- WS2 containing 10^18 Ta atoms/cm³, grown at 600 °C and anion richness 0.1 (0 = anion-poor, 1 = anion-rich): VASP (PBEsol with hybrid band edges) (remark: an upper limit) log10(compensating charge concentration [cm^-3]) 12